{"formula": "m-zirconia", "case": "bismuth incorporated on the zirconium sublattice, charge 0, spin 1/2, about C1 symmetry, nucleus: Zr with 7 O at 2.05 to 2.28 Å, 3.95 Å from the atom with the most spin", "xc": "PBEsol on HSE06 geometries", "remark": "this charge is never the stable one; the isotropic part is numerically unsure by about 3 MHz; the isotropic part lacks core polarization", "isotropic ⁹¹Zr hyperfine coupling a [MHz]": -2.87}
{"formula": "HfZrO4 (HZO)", "sg": "Pc", "case": "defect pair of carbon incorporated on the oxygen sublattice and titanium incorporated on the hafnium sublattice, polar orthorhombic phase, Hf and Zr in alternate (001) planes, charge +1, spin 1/2, on the O site with 2 Hf and 1 Zr at a mean 2.11 Å, about C1 symmetry, nucleus: Zr with 6 O at 2.03 to 2.28 Å and 1 C at 2.59 Å, 2.59 Å from the atom with the most spin", "xc": "HSE06", "remark": "hardly checked against measurements for such a metal; this charge is never the stable one; the isotropic part is numerically unsure by about 3 MHz; the isotropic part lacks core polarization", "isotropic ⁹¹Zr hyperfine coupling a [MHz]": -71.4}